DFT results

crystal & case & functional & remark & vacuum-level change caused by the adsorbate [eV] & absolute value of the Hirshfeld magnetic moment on the adsorbate [μ_B] \\
\hline
atomic F adsorbed on Si(100)-(2×1), with one F on each dimer atom & coverage 0.85 per nm² & r²SCAN+rVV10 & a bond of the surface opens & -0.11 & 0.03 \\